Compound, Space group, Theory, Result
Zn3Ca2Ba, "P4/mmm, #123", DFT (r2SCAN), unscreened Drude ħω_p 4.68 eV; smallest principal value of unscreened ħω_p 3.70 eV; lowest-energy plasmon 9.18 eV; −ε1/ε2 at 633 nm 0.88; solar absorptance of an opaque sample 32 %; visible light transmittance of a 10 nm film 43 %
K2(H2O2)(C2O4), "C2/c, #15", DFT (r2SCAN), hole effective mass along [100] 11 m0; effective hole mass parallel to b 17 m0
Li2B2S5, "Cmcm, #63", DFT (r2SCAN), B0 21 GPa
Pu3YK4O12, "I4/mmm, #139", DFT (r2SCAN), total spin moment M_spin with spin–orbit coupling (SOC) 4.71 μB per formula unit